Calculated properties

Cs1 La1 S1 Te1 (space group P1, #1) by r²SCAN (remark: doubtful) => conduction-band effective mass 0.61 m₀